DFT results

[RPBE + transition-state theory with a kT/h prefactor] Si dangling bond back-bonded to three O atoms near the interface of SiO2 on Si0.5Ge0.5(001) strained to Si, 3.6 Å into the amorphous SiO2 from interface 2, total charge 0, reaction: Si-F + H2O → Si-OH + HF (remark: one path at one site in one model; not checked against measurements): order of magnitude, log10(k/s⁻¹), of the forward rate with zero-point vibrational energy correction at 125 °C = -0.8, order of magnitude, log10(k/s⁻¹), of the forward rate with zero-point vibrational energy correction at 400 °C = 5.0
[r2SCAN ΔSCF on HSE06 geometries] SiO2 on Si0.75Ge0.25(110) strained to Si, O atom (bonded to 1 B at 1.36 Å and 1 Si at 1.62 Å with an angle of 130°; bonded to the added B; 5.2 Å into the amorphous SiO2 from the interface) at a Si dangling bond (backed by three O) with B in place of the Si (charge 0; 4.1 Å into the amorphous SiO2 from the interface) in a stack (remark: atoms' shifts narrowly missed their lab check; one small model of the interface): O 1s chemical shift relative to the same atom in the absence of the defect = 0.29 eV
[RPBE//r2SCAN+rVV10] hydrogen-terminated 4H-SiC(000-1) surface, reaction CH4(g) + H* → CH3* + H2(g) (exchange with a surface group; the two bonds swap partners) at a surface C atom, 0.98 nm² cell (remark: not checked against measurements): initial-state adsorption energy ΔE_ads (negative if energetically favourable) = 0.05 eV, E_rxn (non-interacting reactants to non-interacting products) = 1.11 eV, reaction energy from isolated reactants to adsorbed products (before desorption) = 1.13 eV, energy required to desorb the gaseous product = -0.01 eV
[r2SCAN+rVV10//rev-vdW-DF2] CH2NH* → CH2N* + H* on the Al-terminated Ni2Al3(10-11) surface (remark: not checked against measurements): ΔE of reaction with adsorbates at infinite separation = -0.13 eV